{"formula": "monoclinic Pd3Te2Se2", "sg": "Cm", "xc": "r2SCAN+SOC", "remark": "doubtful: it includes the strain energy of another functional's geometry", "enthalpy of mixing ΔH_mix from the C2/m end members Pd3Te4 and Pd3Se4 [meV per atom]": 8.342}